Calculations on the orthorhombic CoCuSi2 (100) surface (Pmn2_1, orthorhombic) (12.0 Å thick) with DFT (PBE) yield a surface energy of 1.67 J/m².
With DFT (PBEsol), we obtain for a two-dimensional crystal of CdTiBr6 a mean distance to the nearest neighbour of 2.537 Å, a height between the outermost atoms of 2.976 Å, a lattice constant a of 6.726 Å and a mean distance from Br to its 2 nearest neighbours of 2.627 Å.
With LDA (VWN), we obtain for the NaTl-type LiCd (111) surface (Fd-3m, cubic) (15.3 Å thick) a density of states within about 0.2 eV of the Fermi level of 0.468 states/eV per atom.
Calculations on the (10-10) surface of wurtzite MgO (P63mc) (5.7 Å film) with DFT (LDA) yield an ionization potential of 5.90 eV. When MgO (Fm-3m) is measured, the ionisation energy is 6.7 eV (MIES).